First-principles data

When ScSeBr [Pmmn] is calculated with r2SCAN+rVV10, the density is 4.23 g/cm³, the energy above competing phases is 2 meV/atom and the cohesive energy is 4.76 eV/atom. When tetragonal Mg5Rh2Pd [No. 139] is calculated with DFT-r2SCAN, the density is 5.63 g/cm³, the energy above competing phases is 77 meV/atom, the cohesive energy is 3.37 eV/atom and the states at Fermi level is 0.38 per eV per atom. When MoSi2 [Fddd] is calculated with DFT-r2SCAN, the density is 6.33 g/cm³, the energy above competing phases is 87 meV/atom, the cohesive energy is 5.36 eV/atom and the states at Fermi level is 0.11 per eV per atom. Experiment gives MoSi2 (tetragonal, I4/mmm) a density of 6.26 g/cm³ (theoretical density). We ran DFT-r2SCAN on hexagonal ScZr2TaPbC3 [No. 186] and found that its density is 8.96 g/cm³, its cohesive energy is 6.98 eV/atom and its states at Fermi level is 0.295 per eV per atom. When rhombohedral Na12Fe12Te7SeO48 [No. 148] is calculated with r2SCAN+rVV10, the density is 4.64 g/cm³, the energy above competing phases is 24 meV/atom and the cohesive energy is 4.46 eV/atom. When hexagonal Ba7(BO3)3(PO4)Te [No. 186] is calculated with DFT-r2SCAN, the density is 5.31 g/cm³, the energy above competing phases is 43 meV/atom and the cohesive energy is 5.96 eV/atom. We ran r2SCAN+rVV10 on monoclinic Cs2Ge2SiO7 [No. 15] and found that its density is 4.41 g/cm³ and its cohesive energy is 5.10 eV/atom. When tetragonal Ag2GaBO4 [No. 82] is calculated with DFT-r2SCAN, the density is 6.65 g/cm³, the energy above competing phases is 77 meV/atom and the cohesive energy is 4.74 eV/atom. When tetragonal MnGa2Se4 (manganese gallium selenide) [No. 82] is calculated with r2SCAN+rVV10, the density is 4.91 g/cm³, the energy above competing phases is -10 meV/atom and the cohesive energy is 3.68 eV/atom. We ran DFT-r2SCAN on tetragonal UCo4B4 [No. 137] and found that its density is 9.78 g/cm³, its energy above competing phases is 18 meV/atom, its cohesive energy is 5.80 eV/atom and its states at Fermi level is 0.46 per eV per atom. In the lab, it shows a density of 9.39 g/cm³ (CeCo4B4 type, X-ray diffraction). We ran DFT-r2SCAN on rhombohedral Mo24Se31 [No. 146] and found that its density is 6.36 g/cm³, its energy above competing phases is 66 meV/atom, its cohesive energy is 4.45 eV/atom and its states at Fermi level is 0.54 per eV per atom. We ran DFT-r2SCAN on cubic TaIrSn [No. 216] and found that its density is 13.75 g/cm³, its energy above competing phases is -182 meV/atom and its cohesive energy is 6.73 eV/atom.